Relaxed structures from a DFT study of Ti on Ge's site at the 30° Shockley partial in Ge (Fd-3m)

They can include metastable forms and reference structures, such as a clean host or a free molecule. Learned potentials proposed many of the starting structures, and made any amorphous part.

The defect in the dipole's cell (Ge575Ti), relaxed in r2SCAN:
576
Lattice="21.4749 -19.7064 0.976 20.3655 19.7064 -0.8394 0 0 16.0607" pbc="T T T"
Ge 12.513 9.424 -0.337
Ge 28.777 10.241 -0.282
Ge 17.226 6.145 -0.162
Ge 26.5 6.958 -0.178
Ge 19.525 9.418 -0.152
Ge 26.475 9.408 -0.195
Ge 14.847 10.255 -0.228
Ge 14.864 12.733 -0.222
Ge 17.282 3.687 -0.09
Ge 24.252 3.682 -0.065
Ge 24.193 6.137 -0.128
Ge 19.548 6.959 -0.131
Ge 21.846 10.233 -0.145
Ge 21.851 12.692 -0.121
Ge 17.209 13.529 -0.14
Ge 24.167 13.511 -0.146
Ge 17.26 15.992 -0.076
Ge 24.203 15.968 -0.083
Ge 21.949 2.859 -0.044
Ge 19.604 16.811 -0.039
Ge 19.757 -0.416 0.091
Ge 15.203 0.404 0.077
Ge 22.06 0.403 0.073
Ge 19.894 -2.871 0.198
Ge 12.938 -0.431 0.155
Ge 12.971 -2.902 0.287
Ge 26.884 -2.877 0.289
Ge 29.328 -6.958 0.436
Ge 10.748 -6.304 0.459
Ge 31.663 -6.105 0.54
Ge 10.741 -3.897 0.458
Ge 31.67 -3.615 0.49
Ge 8.413 -7.031 0.58
Ge 6.14 -2.898 0.698
Ge 34.031 -2.812 0.854
Ge 6.204 -0.413 0.871
Ge 3.948 0.425 0.963
Ge 41.246 -0.42 1.073
Ge 38.943 0.418 1.105
Ge 4.232 2.883 1.196
Ge 34.228 -0.349 1.261
Ge 6.602 3.683 1.28
Ge 6.648 6.15 1.368
Ge 34.561 3.773 1.484
Ge 34.585 6.21 1.539
Ge 8.998 6.935 1.582
Ge 11.348 10.264 1.645
Ge 32.256 3.015 1.75
Ge 13.714 6.136 1.749
Ge 29.947 7.039 1.706
Ge 29.94 9.47 1.712
Ge 9.6 -0.654 1.794
Ge 11.438 2.808 1.755
Ge 13.758 3.67 1.835
Ge 27.666 6.157 1.824
Ge 16.042 6.964 1.825
Ge 16.027 9.43 1.794
Ge 18.357 10.241 1.849
Ge 25.315 10.226 1.822
Ge 25.313 12.676 1.843
Ge 18.462 2.864 1.944
Ge 25.419 2.867 1.949
Ge 27.711 3.702 1.883
Ge 20.716 6.137 1.888
Ge 23.029 6.954 1.88
Ge 23.003 9.409 1.86
Ge 18.37 12.703 1.87
Ge 20.698 13.518 1.894
Ge 23.071 16.804 1.947
Ge 20.775 3.681 1.951
Ge 20.746 15.978 1.959
Ge 16.294 -0.419 2.138
Ge 23.242 -0.42 2.085
Ge 30.072 -0.399 2.071
Ge 11.751 0.381 2.135
Ge 18.595 0.409 2.098
Ge 25.533 0.411 2.062
Ge 18.757 -16.822 2.178
Ge 21.082 -15.991 2.161
Ge 21.136 -13.532 2.242
Ge 21.068 -3.692 2.217
Ge 16.425 -2.874 2.229
Ge 23.379 -2.875 2.227
Ge 16.526 -12.686 2.301
Ge 23.463 -12.713 2.261
Ge 23.479 -10.251 2.297
Ge 16.526 -10.236 2.331
Ge 18.837 -9.419 2.292
Ge 25.809 -9.438 2.347
Ge 18.813 -6.965 2.282
Ge 25.797 -6.975 2.33
Ge 14.175 -6.162 2.348
Ge 21.126 -6.148 2.273
Ge 14.131 -3.708 2.293
Ge 28.086 -3.688 2.338
Ge 28.126 -6.154 2.413
Ge 9.581 -3.011 2.432
Ge 30.405 -2.828 2.417
Ge 32.226 0.646 2.35
Ge 30.494 -10.285 2.515
Ge 11.897 -9.453 2.46
Ge 11.883 -7.016 2.482
Ge 32.844 -6.958 2.577
Ge 7.256 -6.222 2.609
Ge 7.276 -3.782 2.651
Ge 35.189 -6.16 2.766
Ge 35.234 -3.692 2.835
Ge 7.574 0.371 2.799
Ge 37.602 -2.893 2.927
Ge 2.822 -0.428 2.954
Ge 0.536 0.415 2.998
Ge 37.879 -0.433 3.131
Ge 35.623 0.409 3.188
Ge 7.8 2.819 3.27
Ge 35.7 2.888 3.43
Ge 10.177 6.076 3.626
Ge 33.431 7.018 3.566
Ge 10.173 3.58 3.687
Ge 31.1 3.893 3.721
Ge 31.095 6.299 3.71
Ge 12.512 6.935 3.729
Ge 12.516 9.419 3.682
Ge 28.784 10.251 3.746
Ge 26.503 6.971 3.836
Ge 26.477 9.422 3.823
Ge 14.854 10.237 3.794
Ge 14.876 12.707 3.809
Ge 14.954 2.855 3.889
Ge 28.873 2.891 3.886
Ge 17.277 3.683 3.93
Ge 17.219 6.145 3.855
Ge 24.199 6.141 3.889
Ge 19.544 6.958 3.886
Ge 19.524 9.418 3.863
Ge 21.845 10.235 3.871
Ge 21.855 12.695 3.893
Ge 17.214 13.517 3.885
Ge 24.176 13.512 3.869
Ge 24.219 15.972 3.929
Ge 28.904 0.42 4.049
Ge 21.951 2.862 3.973
Ge 24.253 3.685 3.95
Ge 17.27 15.978 3.957
Ge 19.607 16.806 3.985
Ge 19.793 -0.414 4.102
Ge 26.641 -0.418 4.111
Ge 15.082 0.403 4.127
Ge 22.088 0.408 4.087
Ge 22.219 -16.821 4.158
Ge 17.636 -15.979 4.212
Ge 24.559 -15.992 4.188
Ge 17.596 -3.695 4.237
Ge 19.898 -2.87 4.213
Ge 12.772 -0.454 4.235
Ge 17.673 -13.523 4.286
Ge 24.62 -13.53 4.271
Ge 19.988 -12.703 4.26
Ge 26.959 -12.72 4.341
Ge 19.994 -10.244 4.295
Ge 15.369 -9.419 4.349
Ge 22.314 -9.429 4.301
Ge 15.347 -6.97 4.343
Ge 22.293 -6.97 4.29
Ge 24.615 -6.158 4.32
Ge 17.652 -6.148 4.29
Ge 24.561 -3.7 4.257
Ge 12.973 -2.901 4.311
Ge 26.875 -2.868 4.302
Ge 13.07 -10.259 4.434
Ge 26.986 -10.25 4.368
Ge 29.336 -6.954 4.446
Ge 29.326 -9.437 4.492
Ge 10.7 -6.169 4.486
Ge 31.674 -6.099 4.543
Ge 10.684 -3.707 4.492
Ge 31.689 -3.605 4.484
Ge 8.404 -7.012 4.607
Ge 6.182 -2.933 4.706
Ge 34.083 -2.86 4.847
Ge 6.39 -0.464 4.819
Ge 4.084 0.403 4.93
Ge 32.318 0.638 4.921
Ge 41.245 -0.428 5.136
Ge 34.464 -0.423 5.175
Ge 38.971 0.416 5.188
Ge 4.252 2.872 5.2
Ge 6.614 3.674 5.275
Ge 6.657 6.145 5.372
Ge 34.595 3.781 5.465
Ge 34.597 6.216 5.542
Ge 32.304 2.987 5.611
Ge 9.003 6.934 5.591
Ge 29.944 9.461 5.745
Ge 11.346 10.268 5.659
Ge 11.405 2.791 5.785
Ge 13.703 6.123 5.771
Ge 27.664 6.161 5.84
Ge 16.034 6.954 5.847
Ge 29.953 7.028 5.75
Ge 16.025 9.422 5.82
Ge 25.313 10.223 5.843
Ge 13.74 3.652 5.857
Ge 27.704 3.708 5.881
Ge 20.718 6.139 5.904
Ge 23.031 6.954 5.896
Ge 23.001 9.409 5.878
Ge 18.357 10.233 5.868
Ge 18.375 12.695 5.892
Ge 25.306 12.672 5.868
Ge 20.702 13.516 5.911
Ge 30.286 -0.367 5.957
Ge 18.468 2.866 5.96
Ge 25.416 2.865 5.967
Ge 20.78 3.683 5.969
Ge 20.754 15.976 5.978
Ge 23.081 16.805 5.959
Ge 16.331 -0.42 6.109
Ge 23.229 -0.42 6.128
Ge 18.622 0.411 6.089
Ge 25.518 0.41 6.111
Ge 18.762 -16.818 6.198
Ge 21.084 -15.985 6.183
Ge 21.068 -3.692 6.234
Ge 16.429 -2.876 6.237
Ge 23.379 -2.875 6.243
Ge 21.137 -13.526 6.26
Ge 16.536 -12.681 6.309
Ge 23.462 -12.704 6.279
Ge 16.529 -10.232 6.345
Ge 23.483 -10.242 6.312
Ge 18.84 -9.418 6.308
Ge 18.813 -6.964 6.301
Ge 25.809 -6.963 6.342
Ge 21.125 -6.148 6.29
Ge 14.137 -3.712 6.315
Ge 28.109 -3.665 6.34
Ge 11.575 0.355 6.258
Ge 11.898 -9.459 6.445
Ge 25.814 -9.429 6.364
Ge 11.888 -7.023 6.444
Ge 14.181 -6.165 6.356
Ge 28.141 -6.138 6.421
Ge 30.443 -2.806 6.412
Ge 30.495 -10.286 6.527
Ge 32.839 -6.951 6.593
Ge 7.247 -6.228 6.643
Ge 9.547 -3 6.583
Ge 7.252 -3.79 6.707
Ge 35.19 -6.173 6.786
Ge 35.24 -3.71 6.86
Ge 37.597 -2.892 6.95
Ge 2.889 -0.426 6.928
Ge 7.386 0.409 6.923
Ge 0.601 0.414 6.995
Ge 37.806 -0.422 7.177
Ge 35.534 0.451 7.22
Ge 9.526 -0.648 7.256
Ge 7.763 2.842 7.303
Ge 35.678 2.913 7.446
Ge 10.167 6.082 7.646
Ge 33.441 7.017 7.575
Ge 10.153 3.588 7.709
Ge 31.159 3.719 7.687
Ge 31.147 6.174 7.702
Ge 12.505 6.938 7.745
Ge 12.513 9.423 7.697
Ge 26.475 9.408 7.842
Ge 14.85 10.244 7.816
Ge 28.78 10.235 7.769
Ge 14.871 12.717 7.839
Ge 14.967 2.853 7.901
Ge 28.88 2.899 7.879
Ge 17.282 3.688 7.944
Ge 17.225 6.147 7.872
Ge 24.195 6.137 7.909
Ge 19.547 6.96 7.903
Ge 26.502 6.958 7.856
Ge 19.524 9.419 7.883
Ge 21.844 10.235 7.889
Ge 21.849 12.693 7.914
Ge 17.214 13.52 7.9
Ge 24.165 13.512 7.889
Ge 29.086 0.456 7.973
Ge 21.953 2.859 7.993
Ge 24.258 3.682 7.971
Ge 17.269 15.981 7.978
Ge 24.201 15.969 7.952
Ge 19.611 16.809 8.001
Ge 19.762 -0.415 8.133
Ge 26.782 -0.416 8.084
Ge 15.2 0.404 8.11
Ge 22.067 0.404 8.12
Ge 22.232 -16.82 8.171
Ge 17.63 -15.981 8.23
Ge 24.571 -15.993 8.194
Ge 19.895 -2.871 8.23
Ge 12.935 -0.431 8.187
Ge 17.669 -13.523 8.302
Ge 24.626 -13.531 8.28
Ge 19.986 -12.702 8.277
Ge 19.997 -10.244 8.311
Ge 22.317 -9.425 8.317
Ge 22.301 -6.966 8.303
Ge 24.624 -6.151 8.333
Ge 17.643 -6.147 8.307
Ge 17.59 -3.691 8.255
Ge 24.574 -3.691 8.267
Ge 12.97 -2.902 8.319
Ge 26.898 -2.869 8.311
Ge 26.967 -12.726 8.351
Ge 26.989 -10.253 8.381
Ge 13.055 -10.243 8.447
Ge 15.365 -9.425 8.364
Ge 15.337 -6.975 8.36
Ge 29.327 -9.437 8.505
Ge 29.334 -6.952 8.459
Ge 10.747 -6.303 8.492
Ge 10.739 -3.896 8.49
Ge 31.678 -3.591 8.502
Ge 8.414 -7.035 8.625
Ge 31.668 -6.09 8.562
Ge 6.138 -2.897 8.733
Ge 34.07 -2.873 8.86
Ge 6.197 -0.411 8.906
Ge 3.94 0.425 9.001
Ge 41.278 -0.424 9.133
Ge 34.451 -0.445 9.207
Ge 38.99 0.415 9.192
Ge 4.23 2.883 9.229
Ge 6.6 3.684 9.31
Ge 6.647 6.151 9.399
Ge 34.59 3.761 9.508
Ge 34.597 6.201 9.554
Ge 8.996 6.937 9.612
Ge 32.301 2.945 9.698
Ge 29.982 6.967 9.736
Ge 29.958 9.421 9.749
Ge 11.344 10.272 9.674
Ge 9.597 -0.653 9.823
Ge 11.435 2.809 9.785
Ge 13.712 6.137 9.78
Ge 16.026 9.428 9.837
Ge 13.756 3.671 9.866
Ge 27.734 3.694 9.901
Ge 20.715 6.137 9.92
Ge 27.679 6.149 9.856
Ge 16.04 6.963 9.862
Ge 23.029 6.954 9.912
Ge 23.003 9.409 9.893
Ge 18.356 10.241 9.886
Ge 25.315 10.224 9.856
Ge 18.368 12.703 9.913
Ge 25.313 12.675 9.877
Ge 20.696 13.519 9.93
Ge 30.171 -0.395 10.05
Ge 18.463 2.863 9.976
Ge 25.439 2.86 9.983
Ge 20.776 3.681 9.984
Ge 20.745 15.978 10.001
Ge 23.069 16.805 9.984
Ge 23.289 -0.419 10.122
Ge 18.591 0.408 10.131
Ge 25.605 0.407 10.089
Ge 32.438 0.536 10.078
Ge 18.762 -16.818 10.215
Ge 21.085 -15.989 10.195
Ge 21.076 -3.689 10.247
Ge 16.29 -0.42 10.17
Ge 11.747 0.382 10.166
Ge 21.139 -13.529 10.274
Ge 16.535 -12.687 10.329
Ge 23.465 -12.711 10.292
Ge 23.483 -10.248 10.327
Ge 18.841 -9.418 10.322
Ge 18.817 -6.964 10.311
Ge 21.131 -6.146 10.303
Ge 14.13 -3.712 10.324
Ge 16.424 -2.876 10.259
Ge 23.392 -2.874 10.256
Ge 16.529 -10.237 10.359
Ge 25.812 -9.435 10.377
Ge 25.803 -6.97 10.357
Ge 14.174 -6.167 10.378
Ge 28.133 -6.153 10.439
Ge 28.102 -3.686 10.354
Ge 30.492 -10.282 10.545
Ge 11.899 -9.462 10.487
Ge 11.882 -7.022 10.511
Ge 9.58 -3.01 10.463
Ge 30.425 -2.832 10.455
Ge 32.836 -6.947 10.611
Ge 7.255 -6.22 10.645
Ge 7.275 -3.78 10.685
Ge 35.179 -6.144 10.813
Ge 7.573 0.373 10.83
Ge 35.206 -3.67 10.907
Ge 37.586 -2.887 10.965
Ge 2.822 -0.428 11.002
Ge 0.536 0.414 11.059
Ge 37.846 -0.427 11.193
Ge 35.566 0.384 11.299
Ge 7.8 2.821 11.3
Ge 35.696 2.872 11.469
Ge 33.453 7.001 11.591
Ge 10.172 3.582 11.717
Ge 10.176 6.079 11.657
Ge 12.513 9.424 11.712
Ge 31.187 3.766 11.772
Ge 31.139 6.215 11.755
Ge 12.51 6.939 11.759
Ge 14.847 10.25 11.831
Ge 28.791 10.233 11.769
Ge 14.952 2.854 11.918
Ge 28.892 2.886 11.925
Ge 17.218 6.142 11.887
Ge 24.204 6.137 11.917
Ge 19.542 6.957 11.917
Ge 26.511 6.961 11.867
Ge 19.523 9.417 11.895
Ge 26.481 9.414 11.852
Ge 21.844 10.235 11.902
Ge 14.862 12.724 11.853
Ge 21.856 12.694 11.925
Ge 17.204 13.527 11.921
Ge 24.176 13.512 11.9
Ge 21.958 2.86 12.002
Ge 17.275 3.681 11.96
Ge 24.263 3.681 11.98
Ge 17.249 15.99 11.998
Ge 24.222 15.972 11.961
Ge 19.592 16.808 12.021
Ge 19.801 -0.416 12.127
Ge 22.102 0.406 12.109
Ge 29.003 0.402 12.107
Ge 22.215 -16.821 12.195
Ge 17.627 -15.979 12.248
Ge 24.556 -15.992 12.221
Ge 19.9 -2.872 12.241
Ge 26.708 -0.442 12.158
Ge 15.077 0.401 12.156
Ge 17.673 -13.522 12.319
Ge 24.617 -13.531 12.303
Ge 19.988 -12.701 12.292
Ge 19.997 -10.242 12.326
Ge 22.317 -9.426 12.331
Ge 22.299 -6.966 12.319
Ge 17.652 -6.152 12.32
Ge 17.596 -3.697 12.266
Ge 24.573 -3.694 12.287
Ge 12.973 -2.904 12.34
Ge 26.905 -2.893 12.338
Ge 12.769 -0.456 12.264
Ge 26.957 -12.721 12.372
Ge 26.983 -10.252 12.399
Ge 15.369 -9.429 12.379
Ge 15.345 -6.977 12.372
Ge 24.624 -6.155 12.351
Ti 31.594 1.016 12.414
Ge 13.065 -10.27 12.46
Ge 29.321 -9.441 12.523
Ge 29.328 -6.959 12.477
Ge 10.701 -6.174 12.515
Ge 10.684 -3.71 12.521
Ge 31.677 -3.609 12.537
Ge 8.408 -7.024 12.632
Ge 31.655 -6.097 12.577
Ge 6.182 -2.928 12.737
Ge 34.002 -2.712 12.856
Ge 6.396 -0.461 12.852
Ge 4.093 0.404 12.965
Ge 33.911 -0.179 13.063
Ge 41.206 -0.427 13.189
Ge 4.253 2.873 13.232
Ge 38.916 0.415 13.253
Ge 6.615 3.675 13.306
Ge 6.657 6.146 13.403
Ge 34.596 3.801 13.509
Ge 34.601 6.229 13.583
Ge 9.002 6.936 13.623
Ge 11.344 10.274 13.689
Ge 11.405 2.791 13.815
Ge 13.702 6.125 13.799
Ge 29.964 6.992 13.779
Ge 16.024 9.421 13.847
Ge 29.951 9.437 13.761
Ge 32.368 2.89 13.854
Ge 13.739 3.653 13.886
Ge 27.723 3.692 13.938
Ge 20.718 6.137 13.931
Ge 27.668 6.147 13.871
Ge 16.033 6.954 13.876
Ge 23.031 6.953 13.922
Ge 23.002 9.407 13.904
Ge 18.355 10.236 13.897
Ge 25.314 10.221 13.869
Ge 18.373 12.698 13.919
Ge 25.308 12.671 13.895
Ge 20.701 13.517 13.939
Ge 18.468 2.863 13.986
Ge 25.427 2.865 13.997
Ge 20.779 3.681 13.994
Ge 20.753 15.976 14.005
Ge 23.08 16.805 13.988
Ge 16.329 -0.422 14.134
Ge 23.244 -0.423 14.144
Ge 18.62 0.409 14.111
Ge 25.54 0.411 14.141
Ge 18.747 -16.819 14.236
Ge 21.072 -15.987 14.217
Ge 30.471 -0.339 14.24
Ge 21.131 -13.528 14.293
Ge 16.54 -12.676 14.344
Ge 23.458 -12.706 14.311
Ge 23.48 -10.244 14.344
Ge 18.842 -9.415 14.339
Ge 18.815 -6.962 14.331
Ge 21.128 -6.147 14.32
Ge 14.137 -3.715 14.344
Ge 21.07 -3.691 14.263
Ge 16.429 -2.877 14.265
Ge 23.384 -2.877 14.273
Ge 11.578 0.356 14.288
Ge 16.531 -10.229 14.377
Ge 25.811 -9.432 14.395
Ge 25.806 -6.966 14.377
Ge 14.18 -6.169 14.385
Ge 28.113 -3.674 14.392
Ge 11.9 -9.467 14.474
Ge 11.887 -7.029 14.472
Ge 28.139 -6.145 14.458
Ge 30.44 -2.809 14.483
Ge 30.494 -10.284 14.559
Ge 32.83 -6.946 14.622
Ge 9.549 -3.001 14.612
Ge 7.248 -6.226 14.663
Ge 7.254 -3.789 14.732
Ge 35.16 -6.107 14.807
Ge 35.178 -3.617 14.867
Ge 37.552 -2.863 14.976
Ge 2.889 -0.427 14.956
Ge 0.601 0.415 15.021
Ge 7.394 0.41 14.952
Ge 37.612 -0.386 15.193
Ge 35.252 0.457 15.185
Ge 9.531 -0.648 15.286
Ge 7.766 2.843 15.333
Ge 35.645 2.895 15.496
Ge 33.434 7.023 15.616
Ge 10.155 3.589 15.739
Ge 10.168 6.083 15.676
Ge 31.141 3.769 15.788
Ge 31.13 6.209 15.771
Ge 12.507 6.939 15.775
Ge 14.968 2.853 15.93
Ge 28.88 2.877 15.946
Ge 26.726 -0.426 16.145
Ge 29.015 0.418 16.058
Ge 22.231 -16.82 16.199
Ge 24.569 -15.993 16.224
Ge 17.604 -15.99 16.266
Ge 17.658 -13.53 16.337
Ge 24.624 -13.532 16.31
Ge 19.977 -12.708 16.31
Ge 19.992 -10.248 16.342
Ge 22.312 -9.43 16.348
Ge 22.296 -6.971 16.335
Ge 17.643 -6.147 16.337
Ge 17.59 -3.691 16.284
Ge 24.564 -3.698 16.303
Ge 26.965 -12.728 16.381
Ge 26.986 -10.256 16.413
Ge 15.365 -9.423 16.397
Ge 15.337 -6.974 16.391
Ge 24.618 -6.157 16.366
Ge 13.054 -10.239 16.482
Ge 29.323 -9.441 16.538
